First-principles data

Compound & System & Functional & Remark & Result \\
\hline
Co at the Σ9 (111)/(-1-15)[1-10] asymmetric tilt grain boundary in fcc Cu & substituting on the most open Cu site, one solute atom per 1.00 nm² & DFT-r2SCAN & this method missed its lab check & ΔE_seg (bulk Cu substitutional reference, negative = exothermic segregation) 0.03 eV \\
amorphous SiBCN with 8% H (modelled as Si28B24N54C8H10) & one CO2 molecule, at one cell's lowest site, centred 2.78 Å from the nearest atom of the undisturbed glass, closest contact O to H 2.21 Å, at rest & r²SCAN+rVV10 & the glass is a bond-switching model; for the intact gas, which may also react with the glass & guest harm. vib. freq. (highest, glass fixed) 2400 cm-1; 2nd highest harmonic frequency of the guest (host atoms fixed) 1350 cm-1; 3rd highest harmonic frequency of the guest (host atoms fixed) 620 cm-1; ω_harm of the guest (4th highest mode, fixed host) 600 cm-1; ω_harm of the guest (5th highest mode, fixed host) 160 cm-1; ω_harm of the guest (6th highest mode, fixed host) 150 cm-1 \\
methylated amorphous SiO2 with 2.8 Si-CH3/nm² and 1.4 OH/nm² (model of SiOCH) & (tert-butylimido)tris(dimethylamido)tantalum adsorbed on a full inhibitor layer of (dimethylamino)trimethylsilane (bound by SiMe3(NMe2) + H* → SiC3H9* + C2H7N; 0.7 per nm²), 1.45 nm² surface unit cell & transition-state theory on rev-vdW-DF2//r²SCAN+rVV10 & not checked against measurements; one patch of a glass that a learned potential made; the slab may have a lower form; with estimated vibrations & activation energy for molecular desorption from the Arrhenius equation at 250 °C 0.74 eV; lg(k_des/s⁻¹), molecular desorption, T = 150 °C 10.9; lg(k_des/s⁻¹), molecular desorption, T = 250 °C 12.6 \\
gaseous [LiH]2 & name: lithium hydride dimer & PBE0-D3(BJ)//ωB97X-D3(BJ) & not checked against measurements & IE_v 8.14 eV; adiabatic ionization potential 6.96 eV \\